Crystal	Case	Functional	Remark	Result
methylated amorphous SiO2 (a model of SiOCH), with 2.8 Si-CH3 and 1.4 OH per nm²	reaction [CHO2]* + Ru(EtCp)2 → EtCp* + [CHO2]Ru(EtCp) (Ru(EtCp)2 = bis(ethylcyclopentadienyl)ruthenium) at a full inhibitor layer of HCOOH (bound by HCOOH + OH* → CHO2* + H2O; 1.4 per nm²), 1.45 nm² cell, gas at 10 Pa	transition-state theory on ωB97M-V//r2SCAN+rVV10	not checked against measurements; from a constrained structure, not a true saddle; one patch of a glass that a learned potential made; the slab may have a lower form; with estimated vibrations	Arrhenius activation energy at 250 °C, relative to the adsorbed state 3.57 eV; log10 k_fwd (k_fwd in s⁻¹, adsorbed reactant) at 250 °C -21.2; log10 of the reverse rate constant in s⁻¹ at 250 °C 3.2; log10 of the reactive sticking coefficient at 250 °C -33.2
bare ruthenium(0001)	reaction HfCl4 → HfCl3* + Cl* at a full inhibitor layer of butylamine (bound by BuNH2 → C4H10N* + ½ H2; 2.5 per nm²), less one molecule per cell,, cell footprint 1.57 nm², gas pressure set to 10 Pa	transition-state theory on rev-vdW-DF2//r2SCAN+rVV10	not checked against measurements; with estimated vibrations	Arrhenius activation energy at 250 °C, relative to the adsorbed state 0.19 eV; log10 k_fwd (k_fwd in s⁻¹, adsorbed reactant) at 250 °C 11.3; log10 of the reverse rate constant in s⁻¹ at 250 °C 11.8; log10 of forward reaction events per site per second at 250 °C, disregarding the reverse reaction 4.1
amorphous Si3N4 with 4.3 NH2 and 4.3 NH per nm²	reaction N-H* + HfCl4 → N-HfCl3* + HCl at a full inhibitor layer of 2,2,6,6-tetramethyl-3,5-heptanedione (enol) (bound by Hthd + NH2* → C11H19O2* + NH3; 1.7 per nm²), less one molecule per cell,, 1.16 nm² cell, gas at 10 Pa	transition-state theory on optB88-vdW//r2SCAN+rVV10	not checked against measurements; its edge-sharing tetrahedra may be unusually reactive; one patch of a glass that a learned potential made; the reference layer relaxed to a lower form; the slab has a lower form; with estimated vibrations	Arrhenius activation energy at 250 °C, relative to the adsorbed state 1.18 eV; log10 k_fwd (k_fwd in s⁻¹, adsorbed reactant) at 250 °C 1.7; log10 of the reverse rate constant in s⁻¹ at 250 °C 10.0; E_a for desorption of the gaseous product (Arrhenius, 250 °C) 0.43 eV; log10 k in s⁻¹ for the product desorption step at 250 °C 11.6; log10 of the reactive sticking coefficient at 250 °C 0.0
amorphous Al2O3 with 7.2 OH per nm²	reaction O-H* + MoCl5 → O-MoCl4* + HCl at a full inhibitor layer of butanoic acid (bound by nPrCOOH + OH* → C4H7O2* + H2O; 4.5 per nm²), less one molecule per cell,, 1.11 nm² cell, gas at 10 Pa	transition-state theory on optB88-vdW//r2SCAN+rVV10	not checked against measurements; an unconfirmed saddle; one patch of a glass that a learned potential made; the reference layer relaxed to a lower form; the slab has a lower form; with estimated vibrations	Arrhenius activation energy at 400 °C, relative to the adsorbed state 1.97 eV; log10 k_fwd (k_fwd in s⁻¹, adsorbed reactant) at 400 °C -1.5; log10 of the reactive sticking coefficient at 400 °C -7.0
amorphous HfO2 with 6.7 OH per 100 Å² of surface	reaction O-H* + HfCp(NMe2)3 → O-Hf(C5H5)(NMe2)2* + HNMe2 (HfCp(NMe2)3 = (cyclopentadienyl)tris(dimethylamido)hafnium) at a full inhibitor layer of pivalic acid (bound by tBuCOOH + OH* → C5H9O2* + H2O; 3.3 per nm²), cell footprint 1.19 nm², gas pressure set to 10 Pa	transition-state theory on r2SCAN+rVV10	not checked against measurements; a surface atom is drawn up, over an unknown barrier; an unconfirmed saddle; one patch of a glass that a learned potential made; with estimated vibrations	Arrhenius activation energy at 250 °C, relative to the adsorbed state 2.64 eV; log10 of the first-order pre-exponential factor for reaction of the adsorbed species in s⁻¹ at 250 °C 8.1; log10 k_fwd (k_fwd in s⁻¹, adsorbed reactant) at 250 °C -17.4; log10 of the reverse rate constant in s⁻¹ at 250 °C 7.3; log10 of the reactive sticking coefficient at 250 °C -31.2
bare tungsten(110)	reaction Mo(cht)(CO)3 → C10H7MoO3* + H* (by C-H scission; Mo(cht)(CO)3 = tricarbonyl(cycloheptatriene)molybdenum) at a full inhibitor layer of bis(dimethylamino)dimethylsilane (bound by SiMe2(NMe2)2 → SiC4H12N* + C2H6N*; 1.3 per nm²), cell footprint 1.48 nm², gas pressure set to 10 Pa	transition-state theory on r2SCAN+rVV10	not checked against measurements; from a constrained structure, not a true saddle; the inhibitors move aside, over an unknown barrier; the top may be a constrained point on the way into the layer; with estimated vibrations	Arrhenius activation energy at 250 °C, relative to the adsorbed state 1.13 eV; log10 of the first-order pre-exponential factor for reaction of the adsorbed species in s⁻¹ at 250 °C 8.9; log10 k_fwd (k_fwd in s⁻¹, adsorbed reactant) at 250 °C -2.0; log10 of the reverse rate constant in s⁻¹ at 250 °C -3.5; log10 of the reactive sticking coefficient at 250 °C -15.0
amorphous TiO2 with 4.1 OH per 100 Å² of surface	reaction O-H* + MoCl5 → O-MoCl4* + HCl at a full inhibitor layer of acetylacetone (enol) (bound by Hacac + OH* → C5H7O2* + H2O; 2.0 per nm²), less one molecule per cell,, cell footprint 1.46 nm², gas pressure set to 10 Pa	transition-state theory on rev-vdW-DF2//r2SCAN+rVV10	not checked against measurements; one patch of a glass that a learned potential made; with estimated vibrations	Arrhenius activation energy at 400 °C, relative to the adsorbed state 0.20 eV; log10 k_fwd (k_fwd in s⁻¹, adsorbed reactant) at 400 °C 11.7; log10 of the reverse rate constant in s⁻¹ at 400 °C 11.8; log10 of the reactive sticking coefficient at 400 °C 0.0
bare copper(111)	reaction RuO4 → RuO3* + O* at a full inhibitor layer of diethyl sulfide (bound by Et2S → C4H9S* + ½ H2; 2.7 per nm²), cell footprint 1.48 nm², gas pressure set to 10 Pa	transition-state theory on optB88-vdW//r2SCAN+rVV10	not checked against measurements; from a constrained structure, not a true saddle; the inhibitors move aside, over an unknown barrier; with estimated vibrations	Arrhenius activation energy at 250 °C, relative to the adsorbed state 0.76 eV; log10 k_fwd (k_fwd in s⁻¹, adsorbed reactant) at 250 °C 5.9; log10 of the reverse rate constant in s⁻¹ at 250 °C 11.4; log10 of forward reaction events per site per second at 250 °C, disregarding the reverse reaction 4.2